DFT results

r2SCAN+U+rVV10 run on LiV(HPO₄)₂ in P2₁2₁2, #18 finished: bulk modulus = 69 GPa
r2SCAN run on OsO₂ in P4₂/mnm, #136 finished: bulk modulus = 311 GPa